{"compound": "free film of brookite (Pbca) TiO2", "system": "bare, from bulk and surface energies alone", "method": "PBEsol on r2SCAN+rVV10 geometries", "remark": "the same calculation in r2SCAN+rVV10 missed its lab check; probably wrong, as the bulk phases come out in the wrong order", "thickness above which it is more stable than the rutile (P42/mnm) phase (at that phase's density) [nm]": 2.3}